At the r²SCAN level, Nb₃MnFe₄Sb₄ in P4̄3m shows a density of 8.30 g/cm³, an energy above competing phases of 73 meV/atom and a cohesive energy of 4.44 eV/atom.